Calculated properties

Task: estimate the r²SCAN+rVV10 result for cubic TiN(100) deposited on tetragonal MnF<sub>2</sub>(110) (remark: this method failed a lab check: work of separation).
Answer: work of separation 1.17 J/m2

Task: estimate the r²SCAN+rVV10 result for I-42d CuAlTe2(110) on P-4m2 AlInAs2(100) [zincblende (110)], fit 3.
Answer: work of separation 0.60 J/m2, shortest cross-interface distance d<sub>min</sub> 2.32 angstrom and interface dipole barrier -0.10 eV

Q: What does HSE06 + spin-orbit coupling give for the GaAs<sub>1−x</sub>Sb<sub>x</sub> (x = 0.6875)–AlAs<sub>1−x</sub>Sb<sub>x</sub> (x = 0.375) heterointerface, pseudomorphic on AlP<sub>0.375</sub>Sb<sub>0.625</sub>(001)?
A: The CBO (AlAs<sub>0.625</sub>Sb<sub>0.375</sub> − GaAs<sub>0.3125</sub>Sb<sub>0.6875</sub>) is 0.183 eV, the VBO (GaAs<sub>0.3125</sub>Sb<sub>0.6875</sub> − AlAs<sub>0.625</sub>Sb<sub>0.375</sub>) is 0.676 eV, the calculated energy gap of GaAs<sub>0.3125</sub>Sb<sub>0.6875</sub> is 0.643 eV and the calculated energy gap of AlAs<sub>0.625</sub>Sb<sub>0.375</sub> is 1.502 eV.

Q: What does r²SCAN+rVV10 give for Fd-3m Ge(110) on F-43m TiCoSb(110)?
A: The work of separation is 2.90 J/m2, the shortest film–substrate distance is 2.32 angstrom and the potential step due to the interface dipole is 0.38 eV.

Task: estimate the r²SCAN+rVV10 result for hexagonal NbN(10-10) deposited on orthorhombic As<sub>2</sub>O<sub>5</sub>(100).
Answer: shortest film–substrate distance 1.96 angstrom and potential step due to the interface dipole -0.34 eV

Task: estimate the r²SCAN+rVV10 with HSE06 band edges result for the tetragonal Co<sub>2</sub>B(110)/cubic GeTe(111) interface (remark: this method failed a lab check: a barrier's change between two metals on one substrate).
Answer: electron barrier height 0.28 eV and hole barrier height 0.00 eV

Task: estimate the r²SCAN+rVV10 result for Fm-3m Rh(111) on C2/c Lu2SiO5(11-1) (remark: this method failed a lab check: work of separation).
Answer: work of separation 1.36 J/m2

Task: estimate the r²SCAN with HSE06 band edges result for Pt3Ga on ZnO(000-1) (remark: this method failed its lab check).
Answer: electron barrier height 0.12 eV and hole barrier height 2.37 eV

Q: What does r²SCAN+rVV10 give for I-42d CuAlTe2(110) on F-43m AlSb(110) (remark: this method missed its lab check)?
A: The CBO (CuAlTe<sub>2</sub> − AlSb) is 0.28 eV.

Q: What does DFT (r2SCAN) give for WC on AlN(0001)?
A: The interfacial energy σ is 3.80 J/m2.

Task: estimate the DFT (r2SCAN) result for a film of YS on 4H-SiC(000-1).
Answer: interfacial energy σ 1.41 J/m2

Q: What does DFT (r2SCAN) give for the GaN–a-Sc<sub>0.6</sub>Sn<sub>0.4</sub>O<sub>1.7</sub> interface (remark: a learned potential made the glass)?
A: The ρ (insulator) is 4.615 g/cc and the electronic contribution to the insulator's dielectric constant is 3.820.